DFT results

compound, space group, functional, remark, formation energy [eV/atom]
RhNi6Au, P4/mmm, PET-OMat-S (machine-learned potential), -, 0.0
C18H12CuS12, No. 2, optB88-vdW, doubtful: it includes the strain energy of another functional's geometry, 0.0